First-principles data

Ga2Rh4La3 (C2/m), (010) slab, 8.4 Å thick film
functional: r²SCAN
near-Fermi-level density of states (DOS, window half-width ≈ 0.2 eV): 0.678 states/eV per atom

Ga2Pd4ScMg (R-3m)
functional: SevenNet-0 (machine-learned potential)
lowest zone-centre optic mode frequency (negative when imaginary): 43.14 cm^-1

PdCoTi2 (Cmmm)
functional: optB86b-vdW
near-Fermi-level density of states (DOS, window half-width ≈ 0.4 eV): 1.214 states/eV per atom

Nb2Ti3HfN6 (P4/mmm), Na_Hf, site fraction 1/4
functional: HSE06
near-Fermi-level density of states (DOS, window half-width ≈ 0.4 eV): 0.308 states/eV per atom

WTiO5 (Cm), (010) slab, 7.6 Å thick film
functional: HISS
computed electronic band gap: 4.5 eV

Sn2Rh (Fm-3m)
functional: r2SCAN+SOC
near-Fermi-level density of states (DOS, window half-width ≈ 0.4 eV): 0.362 states/eV per atom

WHfBaN4 (P21/m), (100) slab, 10.8 Å thick film
functional: r²SCAN
surface energy σ: 1.1 J/m²

stannite copper zinc tin sulphide, Fe_Zn, site fraction 1/4
functional: r2SCAN+rVV10
total magnetic moment per cell: 4 Bohr magnetons
largest local magnetic moment (spin contribution): 3.275 Bohr magnetons

GeCu2O4 (C2/c), Nb_Ge, site fraction 1/4
functional: r2SCAN+rVV10
remark: doubtful
total magnetic moment per cell: 0.000 Bohr magnetons
largest local magnetic moment (spin contribution): 0.626 Bohr magnetons

Ga2In2P3As (P3m1), (11-20) slab, 10.1 Å thick film
functional: mBEEF
ionisation energy: 5.5 eV

AgInSe2 (R-3m), Ca substituting for In, 25% Ca
functional: PBEsol
near-Fermi-level density of states (DOS, window half-width ≈ 0.4 eV): 0.425 states/eV per atom

Ba2HgSb2 (Cmc21), neutral Hg vacancy, 30-atom cell, from the pure elements
functional: r²SCAN
remark: doubtful
formation enthalpy: 1.7 eV